Simulation summary

* foordite SnNb2O6: HSE06 calculated band gap 2.50 eV; vs lab value: optical gap 2.3 eV (powder, diffuse reflectance)
* Sc4Bi2O (I4/mmm): r2SCAN+rVV10 shear modulus 39 GPa, Young's modulus 101 GPa
* MgCd8Zn23Te32 (P-42m): r2SCAN+rVV10 density 5.67 g/cm³, energy above competing phases 12 meV/atom, cohesive energy 2.58 eV/atom
* Hg3BeTe4 (P-43m), neutral Te vacancy defect (VTe), at the Te-rich extreme: r2SCAN+rVV10 formation energy 1.53 eV
* Ag2CdSnTe4 (I-42m), interstitial H (H(i)): the study of a defect (r2SCAN, against HSE06's band edges) defect's formation energy in mid-gap, under the growth that favours it 1.44 eV
* SrMgO2 (Pnma): r²SCAN shear modulus 68 GPa, Young's modulus 169 GPa
* Hg4MnAl2Te8 (I-4m2): HSE06 calculated band gap 1.43 eV
* Sr2SnO4 (P42/ncm): r2SCAN+rVV10 net magnetic moment 0.00 μB/atom